DFT results

[HSE06] GeSi3 [P-4m2], Nb on Ge's site, an ordered alloy (remark: this method missed its lab check): highest thermodynamically stable charge state = 1 e, lowest charge state that is stable = -1 e
[LDA] HfO2:Gd (12.5 cat%) in the monoclinic P21/c phase with compensating V_O on 3.12% of sites, on a (001) polar-phase template at +2% epitaxial strain, in its own energetically favored orientation, one Hf28Gd4O62 quasirandom configuration (remark: not checked against measurements; 4f levels left out): calculated E_gap (counting any defect levels) = 3.68 eV
[HSE06] t-phase (P42/nmc) ZrO2 with Y dopants on 6.25% of cation sites and both compensating (1.56%) and uncompensated (1.56%) vacancies on the O sublattice, no applied stress, one SQS realization with cell contents Zr30Y2O62 (remark: not checked against measurements): shortest pseudocubic lattice parameter = 5.087 angstrom, intermediate pseudocubic lattice constant = 5.096 angstrom, longest pseudocubic lattice parameter = 5.176 angstrom
[RPBE] atomic H adsorbed on bare C54-TiSi2(001), θ = 0.64 nm⁻² (remark: not checked against measurements; the thin slab distorts; the surface is metastable, as it has a lower form): E_slab+ads − E_slab − E_ads,free = -2.38 eV, E_ads (vs. ½ H2) = -0.10 eV
[optB88-vdW//rev-vdW-DF2] Ir(C2H5)(CO)3* on Al/Ir-terminated IrAl(110) (remark: the same calculation in rev-vdW-DF2 missed its lab check): energy of formation from Ir(s), CH4(g), H2O(g) and H2(g) = 4.59 eV
[r2SCAN ΔSCF on r2SCAN+rVV10 geometries] clean (110) surface of molybdenum, Cl atom (bonded to Si, and to Mo of the surface) of intact adsorbed SiMe3Cl, θ = 0.89 nm⁻² (remark: its lab check passed, but had no case like this; at best metastable, as a reacted form is lower): Cl 2p3/2 core-level binding energy relative to EF (calibrated against one experimental peak) = 200.10 eV
[PBEsol on r2SCAN geometries] Re [P63/mmc], slip by 1/3[-12-10] on (10-11) (remark: not checked against measurements): unstable stacking fault energy γ_usf with relaxation only normal to the slip plane = 1816 mJ/m²
[HSE06 on r2SCAN+rVV10 geometries] wurtzite ZnO with Ti on 2.08% of the cation sites and compensating vacancies on 2.08% of the cation sites, stress-free, one quasi-random Zn46TiO48 cell (remark: this method missed its lab check): calculated E_gap (counting any defect levels) = 2.49 eV